Crystal; Symmetry; Theory; Remark; Result
Ba2Zn3As2O2; #139; r2SCAN with spin–orbit coupling; The undoped crystal's own electrons and holes change the coefficient by 10 μV/K or more up to 10¹⁸ per cm³ at 600 K and up to 10¹⁹ at 900 K, and the second set's often at heavier doping and lower temperature too. Those values, of which some even have their sign reversed, hang on the gap, and on giving electrons and holes the same relaxation time. r2SCAN usually makes a gap too narrow. HSE06 gives these bands a gap of 0.96 eV; "intrinsic charge-carrier density (n_i, 300 K) 1.8e+14 cm⁻³; intrinsic charge-carrier density (n_i, 600 K) 1.4e+17 cm⁻³; intrinsic charge-carrier density (n_i, 900 K) 1.7e+18 cm⁻³"
KGaH2; #63; r2SCAN with spin–orbit coupling; -; intrinsic charge-carrier density (n_i, 900 K) 1e+16 cm⁻³
SrZn2Sb2; #164; HSE06 with spin–orbit coupling; -; "intrinsic charge-carrier density (n_i, 300 K) 2.7e+17 cm⁻³; intrinsic charge-carrier density (n_i, 600 K) 3.3e+18 cm⁻³; intrinsic charge-carrier density (n_i, 900 K) 1e+19 cm⁻³"
BaLaAuTe2Se; #63; r2SCAN with spin–orbit coupling; The undoped crystal's own electrons and holes change the coefficient by 10 μV/K or more up to 10¹⁸ per cm³ at 900 K, and the second set's often at heavier doping and lower temperature too. Those values hang on the gap, and on giving electrons and holes the same relaxation time. r2SCAN usually makes a gap too narrow. HSE06 gives these bands a gap of 1.31 eV; "intrinsic charge-carrier density (n_i, 600 K) 1.1e+15 cm⁻³; intrinsic charge-carrier density (n_i, 900 K) 8.6e+16 cm⁻³"
TeSe2; #166; HSE06 with spin–orbit coupling; -; "intrinsic charge-carrier density (n_i, 300 K) 2.6e+16 cm⁻³; intrinsic charge-carrier density (n_i, 600 K) 1.6e+18 cm⁻³; intrinsic charge-carrier density (n_i, 900 K) 8.2e+18 cm⁻³"
Ca3HfZr2N6; #12; HSE06 with spin–orbit coupling; -; intrinsic charge-carrier density (n_i, 900 K) 1.3e+16 cm⁻³
ordered Ga0.5Al0.5Sb; #160; HSE06 with spin–orbit coupling; -; "intrinsic charge-carrier density (n_i, 600 K) 3.1e+15 cm⁻³; intrinsic charge-carrier density (n_i, 900 K) 1.1e+17 cm⁻³"
tetradymite-type Sb2Te2Se; R-3m; HSE06 with spin–orbit coupling; -; "intrinsic charge-carrier density (n_i, 300 K) 1e+17 cm⁻³; intrinsic charge-carrier density (n_i, 600 K) 9.9e+17 cm⁻³; intrinsic charge-carrier density (n_i, 900 K) 4.7e+18 cm⁻³"
AgHg2AlS4; #121; r2SCAN with spin–orbit coupling; The undoped crystal's own electrons and holes change the coefficient by 10 μV/K or more up to 10¹⁹ per cm³ at 900 K, and the second set's often at heavier doping and lower temperature too. Those values, of which some even have their sign reversed, hang on the gap, and on giving electrons and holes the same relaxation time. r2SCAN usually makes a gap too narrow. HSE06 gives these bands a gap of 1.55 eV; "intrinsic charge-carrier density (n_i, 600 K) 1.7e+16 cm⁻³; intrinsic charge-carrier density (n_i, 900 K) 5e+17 cm⁻³"
ordered Hg0.25Cd0.75O; #31; r2SCAN with spin–orbit coupling; The undoped crystal's own electrons and holes change the coefficient by 10 μV/K or more up to 10²⁰ per cm³ at 300 K, up to 10²⁰ at 600 K and up to 10²¹ at 900 K, and the second set's often at heavier doping and lower temperature too. Those values, of which some even have their sign reversed, hang on the gap, and on giving electrons and holes the same relaxation time. r2SCAN usually makes a gap too narrow. HSE06 gives these bands a gap of 0.56 eV; "intrinsic charge-carrier density (n_i, 300 K) 6e+18 cm⁻³; intrinsic charge-carrier density (n_i, 600 K) 2.1e+19 cm⁻³; intrinsic charge-carrier density (n_i, 900 K) 4.4e+19 cm⁻³"
Sc2Mo3Si4; Pnma; HSE06 with spin–orbit coupling; -; "intrinsic charge-carrier density (n_i, 300 K) 9.1e+19 cm⁻³; intrinsic charge-carrier density (n_i, 600 K) 2.7e+20 cm⁻³; intrinsic charge-carrier density (n_i, 900 K) 5.2e+20 cm⁻³"
In2Te2Se; #109; HSE06 with spin–orbit coupling; -; intrinsic charge-carrier density (n_i, 900 K) 1.2e+15 cm⁻³
La6Ge3S14; #143; r2SCAN with spin–orbit coupling; -; intrinsic charge-carrier density (n_i, 900 K) 3.3e+16 cm⁻³
In3SbS6; P21/m; r2SCAN with spin–orbit coupling; -; intrinsic charge-carrier density (n_i, 900 K) 4.2e+15 cm⁻³
Ge3AsP2; #12; r2SCAN with spin–orbit coupling; The undoped crystal's own electrons and holes change the coefficient by 10 μV/K or more up to 10¹⁹ per cm³ at 900 K, and the second set's often at heavier doping and lower temperature too. Those values hang on the gap, and on giving electrons and holes the same relaxation time. r2SCAN usually makes a gap too narrow. HSE06 gives these bands a gap of 1.07 eV; "intrinsic charge-carrier density (n_i, 600 K) 4.6e+16 cm⁻³; intrinsic charge-carrier density (n_i, 900 K) 1.1e+18 cm⁻³"
Cu2ZnSnTe2Se2; #42; HSE06 with spin–orbit coupling; -; "intrinsic charge-carrier density (n_i, 300 K) 7.9e+16 cm⁻³; intrinsic charge-carrier density (n_i, 600 K) 1.9e+18 cm⁻³; intrinsic charge-carrier density (n_i, 900 K) 7.8e+18 cm⁻³"
MgHg2CdSe4; #121; r2SCAN with spin–orbit coupling; The undoped crystal's own electrons and holes change the coefficient by 10 μV/K or more up to 10¹⁸ per cm³ at 600 K and up to 10¹⁹ at 900 K, and the second set's often at heavier doping and lower temperature too. Those values, of which some even have their sign reversed, hang on the gap, and on giving electrons and holes the same relaxation time. r2SCAN usually makes a gap too narrow. HSE06 gives these bands a gap of 1.03 eV; "intrinsic charge-carrier density (n_i, 600 K) 4.2e+16 cm⁻³; intrinsic charge-carrier density (n_i, 900 K) 5.9e+17 cm⁻³"
6-MnP4; -; HSE06 with spin–orbit coupling; -; intrinsic charge-carrier density (n_i, 900 K) 1.8e+16 cm⁻³
Ag2HgSI2; Cmc21; r2SCAN with spin–orbit coupling; -; intrinsic charge-carrier density (n_i, 900 K) 2.2e+15 cm⁻³
ordered ZnTe0.5Se0.5; #115; HSE06 with spin–orbit coupling; -; intrinsic charge-carrier density (n_i, 900 K) 3.1e+14 cm⁻³
SrCaZnBi2; Cmc21; r2SCAN with spin–orbit coupling; The undoped crystal's own electrons and holes change the coefficient by 10 μV/K or more up to 10¹⁹ per cm³ at 300 K, up to 10²⁰ at 600 K and up to 10²⁰ at 900 K, and the second set's often at heavier doping and lower temperature too. Those values, of which some even have their sign reversed, hang on the overlap, and on giving electrons and holes the same relaxation time. r2SCAN can close a real gap. HSE06 gives these bands no gap; "intrinsic charge-carrier density (n_i, 300 K) 2.8e+19 cm⁻³; intrinsic charge-carrier density (n_i, 600 K) 4.1e+19 cm⁻³; intrinsic charge-carrier density (n_i, 900 K) 6e+19 cm⁻³"
GaAl2As3; Cc; r2SCAN with spin–orbit coupling; -; intrinsic charge-carrier density (n_i, 900 K) 2.4e+15 cm⁻³
hexagonal WSi2; -; HSE06 with spin–orbit coupling; -; "intrinsic charge-carrier density (n_i, 300 K) 9.3e+15 cm⁻³; intrinsic charge-carrier density (n_i, 600 K) 1.5e+18 cm⁻³; intrinsic charge-carrier density (n_i, 900 K) 1.3e+19 cm⁻³"
half-Heusler TiPdSn; F-43m; r2SCAN with spin–orbit coupling; The undoped crystal's own electrons and holes change the coefficient by 10 μV/K or more up to 10¹⁹ per cm³ at 600 K and up to 10²⁰ at 900 K, and the second set's often at heavier doping and lower temperature too. Those values, of which some even have their sign reversed, hang on the gap, and on giving electrons and holes the same relaxation time. HSE06 gives these bands a gap of 0.71 eV; "intrinsic charge-carrier density (n_i, 300 K) 4e+15 cm⁻³; intrinsic charge-carrier density (n_i, 600 K) 1.9e+18 cm⁻³; intrinsic charge-carrier density (n_i, 900 K) 2.1e+19 cm⁻³"